DFT results

When CsTcF₆ [Fm3̄m] is calculated with PBEsol, the computed band gap is 0.00 eV.
We ran r2SCAN on CuMoO4-III [P-1] (-3% biaxial strain in the (010) plane) (remark: not the ground state; without LO-TO splitting) and found that its top optical phonon is 886 cm⁻¹.
When Heusler TaNi₂Al (+1% biaxial strain in the (001) plane) is calculated with WC (remark: without LO-TO splitting), the top optical phonon is 316 cm⁻¹.
We ran r²SCAN+rVV10 on Ti₆BP₂ [P6̄2m] and found that its energy of formation is -1.05 eV per atom.
When PtZn₂ [P3̄m1] is calculated with PBEsol (remark: doubtful), the mean Fermi velocity is 7.744 10⁵ m/s.
We ran r2SCAN on Ag2LiRhH6 [Fm-3m] and found that its energy of formation is -0.02 eV per atom.
When PbZn3S2Se2 [Pm] is calculated with HISS, the computed smallest direct gap is 3.023 eV and the hole mass (harmonic mean over directions) is 0.656 m_e.
When SrAl₂Ge₂O₈ [P3̄] is calculated with PBEsol (remark: doubtful: two programs disagree under PBEsol), the mean lattice thermal conductivity at 300 K is 3.107 W/(m K), the lattice thermal conductivity across the c axis at 300 K is 3.317 W/(m K), the lattice thermal conductivity along the c axis at 300 K is 2.685 W/(m K) and the mean lattice thermal conductivity at 300 K with a single isotope of each element is 3.118 W/(m K).